Calculated properties

compound	space group	case	functional	remark	principal ¹⁷⁷Hf hyperfine value (smallest in size) [MHz]	principal ¹⁷⁷Hf hyperfine value (middle in size) [MHz]	principal ¹⁷⁷Hf hyperfine value (largest in size) [MHz]
monoclinic hafnium oxide	-	Nb_Hf-F_i, charge +1, spin 1/2, about C1 symmetry, nucleus: Hf with 7 O at 2.04 to 2.24 Å, 4.23 Å from the atom with the most spin	HSE06	the isotropic part lacks core polarization	8.00	8.07	15.2
HfZrO4	Pc	Mg on Hf's site next to W on Hf's site, polar orthorhombic phase, Hf and Zr in alternate (001) planes, charge -1, spin 1/2, about C1 symmetry, nucleus: Hf with 7 O at 2.03 to 2.26 Å, 3.81 Å from the atom with the most spin	HSE06	hardly checked against measurements for such a metal; the isotropic part lacks core polarization	3.00	3.12	4.08